We ran MACE-MPA-0 (machine-learned potential) on AlGaCO [R3m] (4 + 4 superlattice) and found that its heat of formation is -0.86 eV atom⁻¹. When ordered PdSi₀.₅Ge₀.₅ [P2₁/c, monoclinic] (m/n superlattice, m = 2, n = 2) is calculated with DFT-PBE, the mean separation ⟨d⟩ between germanium and its 8 closest neighbors is 2.697 Å and the mean separation ⟨d⟩ between silicon and its 8 closest neighbors is 2.602 Å. When C1 Hf2 N1 [P-6m2, hexagonal] is calculated with DFT-PBE, the density of states within about 0.4 eV of the Fermi energy is 0.237 states/eV per atom. When Cu1 Ga1 S1 Se1 [P-4, tetragonal] (m/n superlattice, m = 2, n = 2) is calculated with BLYP, the me* is 0.06 m_0. When a 2D sheet of As1 Br1 Zn2 is calculated with PBE+D3, the calculated Eg^dir is 0.334 eV. When ordered NaAgTe₀.₅Se₀.₅ [P4mm, tetragonal] (m/n superlattice, m = 1, n = 1) is calculated with DFT-PBE, the highest phonon frequency at q = 0 for the cell used in the calculation is 155.3 cm⁻¹. When ordered In₀.₅Al₀.₅P [P-4m2, tetragonal] is calculated with PBEsol+SOC (remark: doubtful), the me* is 0.15 m_0. When Co3Ir [P63/mmc] is calculated with DFT-PBEsol, the density of states within about 0.4 eV of the Fermi energy is 1.188 states/eV per atom, the DOS spin polarization near EF is -12.51 % and the maximum site-projected spin moment is 1.668 μB.